Computed values

According to scalar-relativistic CCSD(T), a two-atom system of uncharged Ga and Re in free space (ΔE = E_pair − ΣE_atom, lowest electronic state identified) (remark: not checked against measurements; lacks spin-orbit coupling, which matters here) has a pair potential V(r) at r = 1.8 Å of 3.872 eV, a pair potential V(r) at r = 2 Å of 0.697 eV and a pair potential V(r) at r = 2.2 Å of -0.316 eV.

According to scalar-relativistic LDA, an isolated pair of neutral Na and Hf atoms (lowest electronic state found, relative to the separate atoms) (remark: not checked against measurements) has a pair potential V(r) at r = 0.6 Å of 621.1 eV, a pair potential V(r) at r = 0.7 Å of 353.9 eV and a pair potential V(r) at r = 0.8 Å of 213.9 eV.

At the scalar-relativistic LDA level, an isolated pair of neutral Si and Ca atoms (lowest electronic state found, relative to the separate atoms) (remark: not checked against measurements) shows a pair potential V(r) at r = 1 Å of 77.69 eV, a pair potential V(r) at r = 1.1 Å of 49.54 eV, a pair potential V(r) at r = 1.2 Å of 31.60 eV, a pair potential V(r) at r = 1.3 Å of 20.28 eV, a pair potential V(r) at r = 1.4 Å of 13.11 eV and a pair potential V(r) at r = 1.5 Å of 8.501 eV.

At the scalar-relativistic r²SCAN level, a two-atom system of uncharged Ni and Te in free space (ΔE = E_pair − ΣE_atom, lowest electronic state identified) (remark: not checked against measurements) shows a pair potential V(r) at r = 1.3 Å of 37.22 eV, a pair potential V(r) at r = 1.4 Å of 22.35 eV, a pair potential V(r) at r = 1.5 Å of 12.81 eV, a pair potential V(r) at r = 1.6 Å of 6.646 eV, a pair potential V(r) at r = 1.8 Å of 0.137 eV and a pair potential V(r) at r = 2 Å of -2.347 eV.

According to scalar-relativistic PBE0, a two-atom system of uncharged Y and Ag in free space (ΔE = E_pair − ΣE_atom, lowest electronic state identified) (remark: not checked against measurements) has a pair potential V(r) at r = 0.3 Å of 10842.7 eV, a pair potential V(r) at r = 0.35 Å of 7410.4 eV, a pair potential V(r) at r = 0.4 Å of 5207.2 eV, a pair potential V(r) at r = 0.45 Å of 3666.5 eV, a pair potential V(r) at r = 0.5 Å of 2663.1 eV and a pair potential V(r) at r = 0.6 Å of 1518.4 eV.

According to scalar-relativistic MP2, an isolated pair of neutral Ni and Re atoms (lowest electronic state found, relative to the separate atoms) (remark: not checked against measurements; lacks spin-orbit coupling, which matters here) has a pair potential V(r) at r = 1.1 Å of 83.48 eV, a pair potential V(r) at r = 1.2 Å of 49.27 eV and a pair potential V(r) at r = 1.3 Å of 28.60 eV.

At the scalar-relativistic CCSD(T) level, a two-atom system of uncharged Rh and Hg in free space (ΔE = E_pair − ΣE_atom, lowest electronic state identified) (remark: not checked against measurements) shows a pair potential V(r) at r = 2.6 Å of -0.386 eV.

According to scalar-relativistic MP2, a two-atom system of uncharged K and Ti in free space (ΔE = E_pair − ΣE_atom, lowest electronic state identified) (remark: not checked against measurements; less sure, as one determinant describes the pair poorly) has a pair potential V(r) at r = 0.5 Å of 889.1 eV, a pair potential V(r) at r = 2 Å of 2.563 eV, a pair potential V(r) at r = 2.2 Å of 1.581 eV, a pair potential V(r) at r = 2.4 Å of 1.019 eV, a pair potential V(r) at r = 2.6 Å of 0.654 eV and a pair potential V(r) at r = 2.8 Å of 0.415 eV.

According to scalar-relativistic CCSD(T), a two-atom system of uncharged Ti and Tl in free space (ΔE = E_pair − ΣE_atom, lowest electronic state identified) (remark: not checked against measurements; lacks spin-orbit coupling, which matters here) has a pair potential V(r) at r = 1.1 Å of 121.1 eV, a pair potential V(r) at r = 1.2 Å of 81.52 eV, a pair potential V(r) at r = 1.3 Å of 55.40 eV, a pair potential V(r) at r = 1.4 Å of 37.95 eV, a pair potential V(r) at r = 1.5 Å of 26.13 eV and a pair potential V(r) at r = 1.6 Å of 18.06 eV.

According to scalar-relativistic MP2, a two-atom system of uncharged O and Hf in free space (ΔE = E_pair − ΣE_atom, lowest electronic state identified) (remark: not checked against measurements; lacks spin-orbit coupling, which matters here) has a pair potential V(r) at r = 0.8 Å of 139.3 eV, a pair potential V(r) at r = 0.9 Å of 77.29 eV, a pair potential V(r) at r = 1 Å of 42.35 eV, a pair potential V(r) at r = 1.1 Å of 21.20 eV, a pair potential V(r) at r = 1.2 Å of 8.152 eV and a pair potential V(r) at r = 1.3 Å of 0.072 eV.

At the scalar-relativistic CCSD(T) level, a two-atom system of uncharged Ga and Bi in free space (ΔE = E_pair − ΣE_atom, lowest electronic state identified) (remark: not checked against measurements) shows a pair potential V(r) at r = 0.8 Å of 571.9 eV, a pair potential V(r) at r = 0.9 Å of 350.2 eV and a pair potential V(r) at r = 1 Å of 215.7 eV.

At the scalar-relativistic LDA level, a two-atom system of uncharged Te and Pb in free space (ΔE = E_pair − ΣE_atom, lowest electronic state identified) (remark: not checked against measurements; lacks spin-orbit coupling, which matters here) shows a pair potential V(r) at r = 2 Å of 0.457 eV, a pair potential V(r) at r = 2.2 Å of -3.244 eV and a pair potential V(r) at r = 2.4 Å of -4.691 eV.